Computed values

We ran RPBE on a regular Si-O bond in the interfacial region of orthorhombic Hf<sub>0.5</sub>Zr<sub>0.5</sub>O<sub>2</sub>(100) on amorphous SiO<sub>2</sub> (0.1 Å into the amorphous SiO2 from interface 2, total charge 0, reaction: among the atoms of Si-O + H2, a step that breaks Si-O and H-H and forms Zr-O, Si-H and O-H) (remark: one path at one site in one model; not checked against measurements) and found that its initial-state energy, E<sub>IS</sub>, with the lone neutral site and H<sub>2</sub> in the gas phase as the energy zero is 0.05 eV and its E<sub>FS</sub> − E(site⁰) − E(H<sub>2</sub>, gas) is 2.08 eV.
We ran r2SCAN on the pair of off-center substitutional O atoms on Ni sites in orthorhombic NiSi (Pnma) (MnP type structure, 96-site supercell) (remark: the two sharing one site, which wasn't tried, may be lower) and found that its O–O distance in the lowest-energy configuration found is 2.50 angstrom.